* w-AlN, H interstitial next to a Ti atom occupying an Al lattice site, charge +1, spin 1/2, about Cs symmetry, nucleus: N with 3 Al at 1.88 to 1.89 Å and 1 Ti at 2.07 Å, 2.07 Å from the atom with the most spin: PBEsol on HSE06 geometries (remark: this charge is never the stable one) isotropic part of the nitrogen-14 hyperfine tensor -3.47 MHz, ¹⁴N anisotropic hyperfine constant b (A∥ = a + 2b) 1.55 MHz, ¹⁴N nuclear quadrupole coupling constant 0.24 MHz, N↑ − N↓ in the atom's Voronoi cell 0.035 electrons